With DFT-PBEsol, we obtain for the band of the rock of CH3 bonded to Si (the highest in wavenumber of 3 such; 3 modes per cell) at the reacting site before the step O-SiMe3* + SiCl4 → O-SiCl3* + SiMe3Cl (earlier: SiMe3(NMe2) binds at O-H and loses NMe2 as HNMe2) on α-cristobalite SiO₂(101) surface with 4.9 single silanol groups per nm² (1.6 nm² cell) (remark: such values missed their lab check in r2SCAN+rVV10) a harmonic wavenumber (intensity-weighted mean) of 830 cm-1.